First-principles data

Fe1 Ni3 S8 (space group R-3, #148) / MACE-MPA-0 (machine-learned potential) / bulk modulus K 114 GPa
wurtzite InN (space group P6_3mc, #186) / DFT-PBEsol / bulk modulus K 136 GPa [observed: bulk modulus 140 GPa (wurtzite, X-ray)]
Sr2PbTiO6 (space group P4/mmm) / SevenNet-l3i5 (machine-learned potential) / bulk modulus K 128 GPa
Ge1 Hf2 O6 (space group C2, #5) / MACE-MPA-0 (machine-learned potential) / bulk modulus K 58 GPa